We ran DD-r2SCAN on a defect pair of a germanium substitutional on silicon and a missing silicon atom in 4H-SiC (both on k sites of Si, spin moment 2 μB in charge state -2 and 1 μB in charge state -3) (remark: the spin is unsure; the pair isn't bound at some charges; the carrier changes its orbital on the way; from an extrapolated curve; such barriers missed their lab check, and real ones can be far lower) and found that its classical barrier to electron trapping by the defect in charge state -2, from configuration-coordinate curves is 0.05 eV.